## In$_{2}$Ga$_{3}$PAs$_{4}$ (R3m)
DFT-PBEsol results
G$_{VRH}$: 35.45 GPa
VRH Young's modulus: 89.88 GPa
elastic tensor component C$_{11}$: 116.5 GPa
elastic tensor component C$_{12}$: 40.67 GPa
elastic tensor component C$_{13}$: 34.06 GPa
elastic tensor component C$_{33}$: 129.8 GPa

## Ag$_{6}$Zn (C2/m)
DFT (LDA) results
density of electronic states g(E) within roughly 0.2 eV on either side of the Fermi level: 0.279 states/eV per atom

## Si$_{4}$GeSn$_{3}$ (R3m), +2% isotropic strain within the (0001) plane
PET-OMAD-S (machine-learned potential) results
remark: without LO-TO splitting
maximum zone-center phonon frequency (no LO-TO splitting): 442 cm^-1

## MgAg4Sn (F-43m)
DFT (r2SCAN) results
formation energy from the elements: 0.00 eV atom⁻¹

## Sb$_{3}$GaS$_{3}$Se$_{3}$ (R3)
SevenNet-l3i5 (machine-learned potential) results
remark: doubtful: it relaxed to a cell whose proportions differ from the given one's by over 8%
V/N: 29.2 Å^3/atom

## ZrCu$_{3}$ (P6$_{3}$/mmc)
hybrid DFT (HSE06) results
density of electronic states g(E) within roughly 0.2 eV on either side of the Fermi level: 0.655 states/eV per atom

## InGaB$_{2}$P$_{4}$ (Amm2)
PET-MAD-S 1.6 (machine-learned potential) results
lowest q = 0 optical phonon frequency ν$_{opt}$ (minus sign if imaginary): 76.25 cm^-1

## HfZrGe$_{2}$ (R$\bar{3}$m)
WC results
density of electronic states g(E) within roughly 0.2 eV on either side of the Fermi level: 0.260 states/eV per atom
average Fermi velocity: 4.805 10⁵ m/s

## Sn$_{2}$Pb$_{3}$Se$_{6}$ (C2)
DFT-PBEsol results
formation energy from the elements: -0.43 eV atom⁻¹

## MnGeN$_{2}$ (P6$_{3}$/mmc)
DFT-PBEsol results
density: 6.212 g cm⁻³
mean NN distance: 1.931 angstrom
a-axis length: 2.850 angstrom
lattice constant c: 11.82 angstrom
avg. NN distance at the Mn site (6 neighbors): 1.941 angstrom
experiment: MnGeN2 (MgGeN2 type, orthorhombic, Pna21): density = 5.388 g/cm³ (calculated from unit cell)

## CaAg5 (F-43m)
DFT-PBEsol results
V/N: 19.2 Å^3/atom

## La3Ga2 (I4/mmm), +1.5% biaxial strain in the (001) plane
DFT (r2SCAN) results
calculated bandgap energy: 0.00 eV

## SrCaP (P2/m)
DFT (LDA) results
calculated bandgap energy: 0.00 eV

## Y3AsTe2 (P-3m1), +0.75% biaxial strain in the (0001) plane
DFT (r2SCAN) results
strain perpendicular to the (0001) plane: -0.769 %

## L10 TaIr
HSE12s results
calculated bandgap energy: 0.00 eV

## TiVS$_{3}$Se (Cm)
DFT (r2SCAN) results
density of electronic states g(E) within roughly 0.2 eV on either side of the Fermi level: 0.329 states/eV per atom
spin polarization near the Fermi level: 76.55 %
largest local spin magnetic moment μ$_{spin}$: 1.199 Bohr magnetons

## Mg$_{2}$Cu$_{3}$S$_{4}$Te (R3m), +3% uniaxial strain parallel to [0001]
hybrid DFT (HSE06) results
density of electronic states g(E) within roughly 0.2 eV on either side of the Fermi level: 0.487 states/eV per atom
E$_{strain}$: 4.045 meV/atom
uniaxial stress σ (positive in tension): 2.175 GPa

## AuPd (I4$_{1}$/amd), fixed PtPd cell
WC results
remark: doubtful
average Fermi velocity: 3.592 10⁵ m/s

## PdCu5 (Cmmm)
hybrid DFT (HSE06) results
calculated bandgap energy: 0.00 eV

## GaAlP$_{2}$ (R3m), under biaxial strain of +1.5% in the (0001) plane, other dimensions fixed
PET-OMAD-S (machine-learned potential) results
E$_{strain}$: 5.497 meV/atom
direction-averaged in-plane stress σ$_{ip}$ (positive for tension): 2.811 GPa

## AlFeB$_{2}$O$_{6}$ (R$\bar{3}$)
r2SCAN-L results
remark: not the ground state
net magnetic moment μ: 0.50 μB/atom

## Bi$_{7}$SbO$_{12}$ (P1)
DFT (LDA) results
remark: doubtful: it includes the strain energy of another functional's geometry
formation energy from the elements: -1.51 eV atom⁻¹

## Ga$_{2}$BiAsO$_{8}$ (Cmmm), fixed Ga$_{2}$BiSbO$_{8}$ cell
SevenNet-0 (machine-learned potential) results
lowest q = 0 optical phonon frequency ν$_{opt}$ (minus sign if imaginary): 92.97 cm^-1

## V2O5 (C2/m)
DFT-PBEsol results
K$_{0}$: 61 GPa
experiment: V2O5 (Pmmn): bulk modulus = 50 GPa

## Cd$_{2}$Mg$_{5}$Se$_{7}$ (R3m)
DFT-PBEsol results
density: 3.992 g cm⁻³
mean NN distance: 2.579 angstrom
a-axis length: 4.232 angstrom
lattice constant c: 72.34 angstrom
avg. NN distance at the Se site (4 neighbors): 2.589 angstrom

## AgCuCdSnSeS$_{3}$ (P1), +1.5% isotropic strain within the (010) plane
hybrid DFT (HSE06) results
calculated bandgap energy: 1.06 eV

## Zn$_{5}$Se$_{4}$Te (I$\bar{4}$m2), +2% isotropic strain within the (100) plane
hybrid DFT (HSE06) results
remark: without LO-TO splitting
maximum zone-center phonon frequency (no LO-TO splitting): 230 cm^-1

## Pb3Hg2SSe4 (R3m), on the lattice of Cd3Hg2SSe4
DFT (r2SCAN) results
lowest q = 0 optical phonon frequency ν$_{opt}$ (minus sign if imaginary): -43.35 cm^-1

## YPtAuAg (I$\bar{4}$m2), -0.5% uniaxial strain parallel to [001]
DFT (r2SCAN) results
V/N: 18.8 Å^3/atom

## La$_{2}$H$_{2}$ClI$_{3}$ (P3m1)
PET-OMat-S+D3(BJ) (machine-learned potential) results
K$_{0}$: 26 GPa

## Y$_{2}$SiSe (P4/mmm)
DFT (LDA) results
V/N: 22.8 Å^3/atom

## Y$_{3}$Sc$_{2}$GaN$_{6}$ (Cmmm), fixed Y$_{3}$Sc$_{2}$InN$_{6}$ cell
hybrid DFT (HSE06) results
mean NN distance: 2.348 angstrom
avg. NN distance at the Ga site (6 neighbors): 2.360 angstrom